{"compound": "2H-MoTe2", "system": "I_Te", "method": "r2SCAN+rVV10", "Bader charge on I for defect charge state q = +1 [e]": -0.28, "Bader charge on I for defect charge state q = 0 [e]": -0.33}